r2SCAN+rVV10 predicts that monolayer PbSnSSe in the SnS structure (Sn, Se above, Pb, S below) (polar input structure, geometry optimized) (remark: not checked against measurements) has a Pb-Se distance (Pb with 5 neighbors) of 2.75 Å, a shortest Pb-S distance (Pb with 5 neighbors) of 2.89 Å, a longest Pb-S distance (Pb with 5 neighbors) of 3.15 Å, a Sn-S distance (Sn with 5 neighbors) of 2.58 Å, a shortest Sn-Se distance (Sn with 5 neighbors) of 2.88 Å and a longest Sn-Se distance (Sn with 5 neighbors) of 3.14 Å.